DFT results

At the r2SCAN+rVV10+SOC level, RbLaIn2Cl6 in R3 (biaxial ε_∥ = +1.6%, (10-10) plane) shows a strain energy of 0.299 meV per atom and an average of the two in-plane principal stresses (tension taken as positive) of 0.099 GPa. According to PET-MAD-S 1.6 (machine-learned potential), YRh2NiB in P4/mmm (ε_[100] = +1%, uniaxial) has a strain energy of 1.091 meV per atom and an axial stress under uniaxial loading (tensile positive) of 2.437 GPa. According to vdW-DF3-opt2, 4H-ZnS (ε_[11-20] = -1.2%, uniaxial) has a strain energy of 1.029 meV per atom and an axial stress under uniaxial loading (tensile positive) of -1.104 GPa. At the r2SCAN level, CsSnH in Ama2 (+2.25% [010]/[100] shear strain) shows a strain energy of 0.083 meV per atom and a shear stress τ of 0.035 GPa. According to PBEsol, WO3 in P4/nmm (+1.5% [001]/[110] shear strain) has a strain energy of 0.580 meV per atom and a shear stress τ of 0.892 GPa. At the GFN1-xTB (tight binding) level, diamond cubic Sn (biaxial ε_∥ = -1%, (110) plane) shows a strain energy of 2.082 meV per atom and an average of the two in-plane principal stresses (tension taken as positive) of -0.943 GPa. At the mBEEF level, CsPbTlCl6 in P312 (+2% biaxial strain in the (11-20) plane) shows a strain energy of 0.649 meV per atom and an average of the two in-plane principal stresses (tension taken as positive) of 0.194 GPa. At the TM level, zinc-blende BN (ε_[001] = +1.2%, uniaxial) shows a strain energy of 1.801 meV per atom and an axial stress under uniaxial loading (tensile positive) of 8.678 GPa. At the PET-MAD-S 1.6 (machine-learned potential) level, SrPtGe3 in I4mm (ε_[001] = +1.2%, uniaxial) shows a strain energy of 0.896 meV per atom and an axial stress under uniaxial loading (tensile positive) of 1.148 GPa. According to MEAM (force field), AlN in F-43m (uniaxial ε_[111] = -1.5%, ε_⊥ = 0) has a strain energy of 2.752 meV per atom and an axial stress under uniaxial loading (tensile positive) of -5.712 GPa. According to optPBE-vdW, Ca2In3GaTe8 in Pm (+1.2% biaxial strain in the (010) plane) has a strain energy of 1.747 meV per atom and an average of the two in-plane principal stresses (tension taken as positive) of 0.675 GPa. At the r2SCAN+D3(BJ) level, RbKLi2Se2 in P4mm (biaxial ε_∥ = -3%, (110) plane) shows a strain energy of 9.694 meV per atom and an average of the two in-plane principal stresses (tension taken as positive) of -2.238 GPa. At the PET-OMat-S (machine-learned potential) level, monoclinic HfO2 in P21/c (+1% biaxial strain in the (010) plane) shows a strain energy of 2.195 meV per atom and an average of the two in-plane principal stresses (tension taken as positive) of 3.034 GPa. According to MACE-MPA-0 (machine-learned potential), MgCd2ZnO4 in R3m (+5.4% [0001]/[11-20] shear strain) has a strain energy of 2.170 meV per atom and a shear stress τ of 0.890 GPa. At the rigid-ion Morse (force field) level, high-temperature hexagonal BaAl2O4 (ε_[1-100] = -0.75%, uniaxial) shows a strain energy of 0.184 meV per atom and an axial stress under uniaxial loading (tensile positive) of -0.539 GPa. At the PET-OMat-S (machine-learned potential) level, MgAgAl4 in C2/m (+1.6% biaxial strain in the (001) plane) shows a strain energy of 1.946 meV per atom and an average of the two in-plane principal stresses (tension taken as positive) of 1.077 GPa.